Calculated properties

compound; symmetry; case; functional; remark; result
4H-AlN; P63mc; interstitial H, in the growth that favours it most; r2SCAN with HSE06 band edges; -; "formation energy at the VBM for charge state +1 -0.36 eV; formation energy at the VBM for charge state 0 3.59 eV; formation energy at the VBM for charge state -1 5.79 eV"
c-Zr3N4; -; vacancy on the N sublattice; r2SCAN with HSE06 band edges; further charges may be stable; PL FWHM (300 K, electron capture, initial charge +3) 0.41 eV
Cu2HfTe3; #12; Cu self-interstitial; HSE06; -; "trap level Et − Ev (+/0) 0.49 eV; trap depth Ec − Et (+/0) 0.06 eV"
θ-Al2O3; -; migration of the Sc_Al–V_Al pair, q=-3; r2SCAN; this method missed its lab check; [0 1 0] migration barrier 2.57 eV
CaAgScS3; P21/m; Ag on Ca's site, in the growth that favours it most; r2SCAN with HSE06 band edges; -; defect formation enthalpy with the Fermi energy at midgap -0.05 eV
rhombohedral LaAlO3; -; interstitial F (F_i) diffusion, q=-1; r2SCAN; this method missed its lab check; migration energy for three-dimensional diffusion 0.78 eV
ordered zinc-blende Si0.5Ge0.5; -; interstitial F (F_i) diffusion, q=-1; HSE06; not checked against measurements; migration energy for three-dimensional diffusion 0.93 eV
3R β-CuSCN; -; O on the N site; r2SCAN with HSE06 band edges; -; "trap level Et − Ev (0/−) 1.39 eV; trap depth Ec − Et (0/−) 2.03 eV"
Ca5MgTe6; #12; vacancy on the Ca sublattice, 2a position with (x, y, z) = (0, 0, 0); r2SCAN+rVV10 with HSE06 band edges; -; "N_unpaired (q = -1) 1; N_unpaired (q = -2) 0.00"
LaV2O6(IO3); #57; N on the O site, 4d position, fractional coordinates 0.46, 0.78, 0.25; HSE06; further charges may be stable; "trap level Et − Ev (3+/2+) 1.09 eV; trap depth Ec − Et (3+/2+) 2.86 eV; trap level Et − Ev (2+/+) 1.29 eV; trap depth Ec − Et (2+/+) 2.66 eV; trap level Et − Ev (+/−) 1.87 eV; trap depth Ec − Et (+/−) 2.08 eV"
As2Se3; Pnma; (201) surface, ending in Se over As3Se3; r2SCAN+rVV10; -; "occupied surface-state energy relative to the VBM 0.16 eV; direction-averaged surface stress (tensile positive) 0.3 N/m"
FeB-type TiSi; #62; dilute Al impurity; r2SCAN; "it replaces Si; with a chemical potential of -0.59 eV for the replaced atom"; enthalpy of solution from the pure element 0.30 eV